Computed values

wurtz-stannite Ag2CdSiS4 by r2SCAN+rVV10 => B0 64 GPa
La2Mn3ZnGe4 [P-4m2] by DFT-r2SCAN => B0 80 GPa
Fe3Co4Ga [Im-3m, No. 229] by DFT-r2SCAN => B0 204 GPa
SrInAl [Pnma, No. 62] by DFT-r2SCAN => B0 44 GPa
NaP5 [Pnma, No. 62] by DFT-r2SCAN => B0 41 GPa
cubic SrSi2 by DFT-r2SCAN => B0 63 GPa; vs observed: bulk modulus 50.3 GPa (SrSi2 type)
ErCr4Al8 [I4/mmm, No. 139] by DFT-r2SCAN => B0 99 GPa
SrCaAl2Si2N6 [P1, No. 1] by DFT-r2SCAN => B0 175 GPa
MgNiAs2O6 [P1, No. 1] by r2SCAN+U => B0 91 GPa
Mg5Si2O8F2 [P2_1/c, No. 14] by r2SCAN+rVV10 => B0 128 GPa
Sc6OsO12 [R-3, No. 148] by DFT-r2SCAN => B0 178 GPa
Sm4Pt3Zn [Pmm2, No. 25] by DFT-r2SCAN => B0 90 GPa
MgBeSi2P4 [I-4, No. 82] by DFT-r2SCAN => B0 88 GPa
Na2SiP2 [Ibam, No. 72] by r2SCAN+rVV10 => B0 36 GPa
TiNb5C4 [C2/m] by DFT-r2SCAN => B0 235 GPa
double perovskite Sr2ScTaO6 [P2_1/c, No. 14] by DFT-r2SCAN => B0 165 GPa
Rb2Pb2S3 [I213] by r2SCAN+rVV10 => B0 12 GPa
NiVO4 [C2/m, No. 12] by DFT-r2SCAN => B0 145 GPa
MoMn3B4 [Pm, No. 6] by DFT-r2SCAN => B0 243 GPa
CuTaO3 [R-3c, No. 167] by r2SCAN+U => B0 225 GPa
Fe5Co4Ge [R-3m, No. 166] by DFT-r2SCAN => B0 207 GPa
Ta3Mo2Os [Cmmm, No. 65] by DFT-r2SCAN => B0 264 GPa
CuFeO(PO4) [Pnma, No. 62] by r2SCAN+U => B0 152 GPa
BeSeO4 [I-4] by DFT-r2SCAN => B0 34 GPa